Computed values

CTAS (Ca3Al3TaSi2O14) / r2SCAN shifted to the HSE06 gap / ordinary index n_o at 589 nm (E ⊥ c): 1.74 / refractive index n in the crystallographic c direction at λ = 589 nm: 1.77
Ca2Pd [I4/mcm] / DFT (r2SCAN) / average Bader volume of Ca: 18.6 Å³ / average Bader volume of Pd: 41.9 Å³
RbTlS [P3m1] / r2SCAN+rVV10 shifted to the HSE06 gap / theoretical absorption onset relative to the band gap: 0.08 eV / absorption threshold for vertical transitions at α = 10 μm⁻¹: 3.08 eV / absorption coefficient at 589 nm from direct transitions: 0.00 per μm / ideal solar cell efficiency for a 0.5 μm thick absorber with direct absorption only: 15.5 %
C7H9ClN4O4S [P-1] / r2SCAN+rVV10 / shortest H–N bond length: 1.01 angstrom / shortest C–H bond length: 1.08 angstrom / shortest C–N bond length: 1.29 angstrom / shortest O–Cl bond length: 1.44 angstrom / shortest C–S bond length: 1.68 angstrom
Tl2In3Br5 [C2/m, monoclinic] / DFT (r2SCAN) / r2SCAN band gap without spin-orbit coupling: 1.60 eV
Li5ReN4 [Pmmn, orthorhombic] / r2SCAN+SOC / r2SCAN-calculated gap including spin-orbit effects: 3.32 eV
MgIn2Sn2 [P4/mbm, tetragonal] / DFT (r2SCAN) / distance between nearest tin atoms: 2.98 angstrom / shortest Mg–Sn bond length: 3.00 angstrom / shortest In–Sn bond length: 3.09 angstrom
Sc2FeIr5B2 [P4/mbm] / DFT (r2SCAN) / mean atoms-in-molecules (AIM) charge on Sc: 1.68 e / mean atoms-in-molecules (AIM) charge on Fe: 0.75 e / mean atoms-in-molecules (AIM) charge on Ir: -0.85 e / mean atoms-in-molecules (AIM) charge on B: 0.06 e
TlInPo2 [I4/mcm] / r2SCAN+rVV10 / mean atoms-in-molecules (AIM) charge on Tl: 0.42 e / mean atoms-in-molecules (AIM) charge on In: 0.64 e / mean atoms-in-molecules (AIM) charge on Po: -0.53 e
Ag6(AsF6)F6 [R-3] / DFT (r2SCAN) / shortest As–F bond length: 1.75 angstrom / shortest Ag–F bond length: 2.19 angstrom
NbCrAlC [P6_3mc, hexagonal] / DFT (r2SCAN) / ρλ figure of merit along the worst transport axis: 55.2 ×10⁻¹⁶ Ω m²
Mg2Pt5Sn [Pbam, orthorhombic] / DFT (r2SCAN) / electric field gradient V_zz at Mg: -0.54 ×10²¹ V/m² / EFG asymmetry (Mg): 0.99 / absolute value of the nuclear quadrupole coupling constant of magnesium: 2.60 MHz / max. NQR freq. (Mg): 0.689 MHz / electric field gradient V_zz at Sn: 8.28 ×10²¹ V/m² / EFG asymmetry (Sn): 0.33
Sr2PdPtO6 [R-3, rhombohedral] / DFT (r2SCAN) / absolute value of the nuclear quadrupole coupling constant of oxygen: 10.7 MHz / max. NQR freq. (O): 3.11 MHz
B2 RhGa [Pm-3m] / DFT (r2SCAN) / C11: 307 GPa / C12: 162 GPa / C44: 80.3 GPa
La5InGe2 [I4/mcm] / DFT (r2SCAN) / unscreened plasma frequency: 1.27 eV / rms Fermi velocity ⟨v_F²⟩^(1/2): 1.50 ×10⁵ m/s / ρλ: 52.0 ×10⁻¹⁶ Ω m² / minimum plasma energy ħω_p: 1.22 eV / Drude plasma energy (maximum over directions): 1.29 eV / best-axis ρλ: 50.7 ×10⁻¹⁶ Ω m²
CsAgTcBr6 [P312, trigonal] / r2SCAN+rVV10 shifted to the HSE06 gap / theoretical absorption onset relative to the band gap: 0.01 eV / absorption threshold for vertical transitions at α = 10 μm⁻¹: 2.31 eV / absorption coefficient at 589 nm from direct transitions: 0.00 per μm / ideal solar cell efficiency for a 0.5 μm thick absorber with direct absorption only: 12.8 %